First-principles data

With rev-vdW-DF2, we obtain for the reaction Ir(C2H4)* → Ir* + C2H4* on Ir(111) precovered with 3.9 CO per nm² (in-plane cell area 1.03 nm²) (remark: this method puts whole depositions too far uphill) a reaction energy (each species adsorbed separately) of 1.08 eV.

Calculations on the gas-phase dissociative ionization e⁻ + Ta(NtBu)(NMe2) → Ta(NtBu) + NMe2⁺ + 2 e⁻ with ωB97M-V//ωB97X-D3(BJ) (remark: not checked against measurements; a ground state's spin is unsure; the ion is taken intact, though it has a lower isomer) yield a thermochemical threshold energy at 0 K of 12.48 eV.

Calculations on the gas-phase reaction Ti(N(CH3)2)2Cl2 → TiH(N(CH3)2)Cl2 + CH3NCH2 with transition-state theory on CCSD(T)//PBE0-D3(BJ) with Lindemann falloff (remark: the same calculation in ωB97M-V missed its lab check on main-group rates; the saddle lies below the separated products) yield a log10 of the rate constant in s⁻¹ (300 °C, in 100 Pa of N2) of -5.9.

Calculations on a free-standing 0.42 nm diameter [111] nanowire of CoSi (P213) (10 atoms per repeat, as Co5Si5, 300 K, current along the wire) with PBEsol on rescaled r2SCAN geometries (remark: not checked against measurements; partly reconstructed from the ideal cut; a lower magnetic state may have been missed) yield a ballistic conductance (Fermi level shifted by -0.2 eV) of 1.61 G₀, a ballistic conductance (Fermi level shifted by -0.1 eV) of 0.918 G₀, a ballistic conductance (Fermi level shifted by +0.1 eV) of 1.53 G₀ and a ballistic conductance (Fermi level shifted by +0.2 eV) of 1.62 G₀.

With B2GP-PLYP-D3(BJ)//ωB97X-D3(BJ), we obtain for the gas-phase dissociative electron attachment e⁻ + Mg(OH)(OMe) → Mg(OH)⁻ + OCH3 (remark: not checked against measurements) a thermochemical threshold energy at 0 K of 3.00 eV.

With HISS, we obtain for a native O interstitial in quartz (SiO$_{2}$) (P3$_{2}$21) (net spin moment: 0 μB for charge 0, 1 μB for charge -1) (remark: a lower electronic state was found; from an extrapolated curve; such values missed their lab check) a relaxation energy (charge -1, from the geometry of charge 0) of 6.69 eV.

With ωB97M-V//ωB97X-D3(BJ), we obtain for gas-phase silyl group transfer between MoO$_{2}$Br$_{2}$ and Si$_{2}$H$_{6}$ producing MoO$_{2}$(SiH$_{3}$)Br and SiH$_{3}$Br (remark: not checked against measurements; a species has a lower, rearranged form) a reaction enthalpy at 298 K of 21.0 kJ/mol, a Gibbs energy of reaction at 100 °C and 1 bar of 15.6 kJ/mol, a Gibbs energy of reaction at 200 °C and 1 bar of 14.3 kJ/mol, a Gibbs energy of reaction at 300 °C and 1 bar of 13.2 kJ/mol and a Gibbs energy of reaction at 400 °C and 1 bar of 12.0 kJ/mol.

With PBE0-D3(BJ), we obtain for the gas-phase reaction MoCpEt(CO)3 → MoCpEt(CO)2 + CO (remark: this method missed its lab check) a bond dissociation enthalpy at 298 K of 111.1 kJ/mol and a reaction entropy at 298 K and 1 bar of 153 J/(mol K).